DFT results

Co2Pt3 [I4/mmm], (105) surface, ending in Co2Pt3 over Co2Pt3 | r²SCAN | surface energy σ 1.79 J/m2
Ga4Zn4Y3 [#71], (121)-oriented surface, Zn-terminated, with Ga beneath | r²SCAN | Δz of surface Zn (positive away from the slab center) -0.20 Å
Mg2ZnO3 [Cmc21], F on O's site, site 4a at 0 0.33 0.89, in the growth that favours it most | r²SCAN with HSE06 band edges | ΔH_f (E_F = E_VBM + E_g/2) -0.22 eV
Bi4Mg5Ba [#164], C(Bi) defect, crystallographic site 2d, x/a = 1/3, y/b = 2/3, z/c = 0.4 | HSE06 | acceptor level (1−/0) above E_v 0.00 eV | acceptor level (1−/0) below E_c 0.59 eV
SiN2 [#205], S(N) defect, host decomposition products as atomic reservoirs | r²SCAN with HSE06 band edges | defect formation energy of the +1 charge state for E_F at the valence band edge 1.92 eV | defect formation energy of the 0 charge state for E_F at the valence band edge 6.30 eV | defect formation energy of the -1 charge state for E_F at the valence band edge 10.72 eV
TiLa6Ge2S14 [#143], (10-10)-oriented surface, S-terminated, with S and La beneath, from the bulk band edges | HSE06 | electron affinity 3.41 eV
Ba3Rh2RuO9 [R3m], (0001) surface, ending in half a plane of Rh over Ba | r²SCAN | WF 4.44 eV
pyrochlore La2Hf2O7 [Fd-3m], Mg on La's site | r²SCAN with HSE06 band edges | E_ZPL (electron capture, initial charge 0) 5.10 eV | reorganization energy for electron capture by the q = 0 defect 1.29 eV | mean energy of the phonons coupled to electron capture by a center of charge 0 46 meV | lower-bound Huang-Rhys factor for capture of an electron by the defect with charge 0 27.9 | classical barrier height E_b for radiationless electron capture at defect charge 0 2.83 eV | luminescence band maximum for radiative capture of an electron by the defect with charge 0 3.82 eV
wurtzite AlN, (Ca(Al) + Mg(Al)) complex | PBE0 | E_bind (positive means attraction) for Ca(Al)^1+ + Mg(Al)^0 ⇌ (Ca(Al)–Mg(Al))^1+ 0.44 eV | E_bind (positive means attraction) for Ca(Al)^0 + Mg(Al)^0 ⇌ (Ca(Al)–Mg(Al))^0 0.54 eV | E_bind (positive means attraction) for Ca(Al)^0 + Mg(Al)^1- ⇌ (Ca(Al)–Mg(Al))^1- 0.30 eV | E_bind (positive means attraction) for Ca(Al)^1- + Mg(Al)^1- ⇌ (Ca(Al)–Mg(Al))^2- -0.60 eV
NiZr5Sb3 [#193], V(Zr)^0 defect, 4d (1/3, 2/3, z) with z = 0, Zr-rich chemical potentials | r²SCAN | E_f 1.35 eV
cubic Laves phase Al2Ca, (111)-oriented surface, Ca-terminated, with Al beneath | r²SCAN | WF 2.85 eV
Hg2CuBS4 [#82], Mg(Cu) defect, growth conditions most conducive to defect formation | r²SCAN with HSE06 band edges (remark: further charges may be stable) | defect formation energy of the +1 charge state for E_F at the valence band edge -0.25 eV | defect formation energy of the 0 charge state for E_F at the valence band edge 0.99 eV
AgSbO7Se2 [#63], (100)-oriented surface, Se-terminated, with O beneath | r²SCAN+rVV10 | surface energy σ 0.32 J/m2
inverse spinel Ga2MgO4 [#91], (100)-oriented surface, terminated by half a plane of Ga2O4, with MgGa3O4 beneath | r²SCAN | height of occupied surface states above the valence-band maximum (VBM) 1.19 eV | tensile surface stress τ averaged over in-plane directions -1.0 N/m
Al4BaO7 [#15], (001)-oriented surface, O-terminated, with O and Al2O beneath, from the bulk band edges | HSE06 | ionization potential 6.83 eV
α-Zn2BaAs2, Fe(Zn) defect, 4c lattice site at (0.1, 0.25, 0.05) in reduced coordinates | r²SCAN with HSE06 band edges (remark: further charges may be stable) | zero-phonon transition energy for hole capture by the q = -1 defect 0.58 eV | Franck–Condon shift for hole capture at charge -1 0.16 eV | ⟨ħω⟩ (h⁺ capture, initial q = -1) 18 meV | Huang–Rhys factor (lower bound) for hole capture in the -1 charge state 8.9 | ΔE_b (classical, nonradiative hole capture, q = -1) 0.29 eV | luminescence peak if a centre of charge -1 captures a hole radiatively 0.42 eV